the study of a defect (r2SCAN+rVV10, against HSE06's band edges, with one trapped carrier's self-interaction removed) gives the N interstitial (N_i) in As4In2MgSn (space group I-42m, no. 121) a defect's formation energy in mid-gap, under the growth that favours it of 3.24 eV and an interstitial's formation energy in mid-gap, from its element of 2.21 eV.
the study of a defect (r2SCAN, against HSE06's band edges) gives substitutional Mn on the Zn site (Mn_Zn) in O3SrZn2 (space group Pmn21, no. 31) a defect's formation energy in mid-gap, under the growth that favours it of 0.14 eV.
the study of a defect (r2SCAN+rVV10, against HSE06's band edges) gives substitutional As on the S site (As_S) in N2O2S2Se (space group C2/c, no. 15) a defect's formation energy in mid-gap, under the growth that favours it of 2.68 eV.
the study of a defect (r2SCAN, against HSE06's band edges) predicts that interstitial S in Cd5ZnO6 (space group C2/m) has a defect's formation energy in mid-gap, under the growth that favours it of -0.07 eV and an interstitial's formation energy in mid-gap, from its element of -1.08 eV.
the study of a defect (r2SCAN, against HSE06's band edges) predicts that substitutional Cr on the Cu site (Cr_Cu) in Cu3GaIn2Se6 (space group C2, no. 5) has a defect's formation energy in mid-gap, under the growth that favours it of 0.95 eV.
the study of a defect (r2SCAN, against HSE06's band edges, with one trapped carrier's self-interaction removed) predicts that the Mg interstitial (Mg_i) in calciotantite (CaO11Ta4) has a defect's formation energy in mid-gap, under the growth that favours it of -1.32 eV and an interstitial's formation energy in mid-gap, from its element of -3.40 eV.
the study of a defect (r2SCAN, against HSE06's band edges) gives As on Hf's site in HfTaN3 (space group Pnma) a defect's formation energy in mid-gap, under the growth that favours it of 4.67 eV and a defect's formation energy in mid-gap on its cheapest site, under the growth that favours it of 4.67 eV.
the study of a defect (r2SCAN, against HSE06's band edges) predicts that the O vacancy (V_O) in magnesium aluminium oxide spinel has a defect's formation energy in mid-gap, under the growth that favours it of 1.06 eV.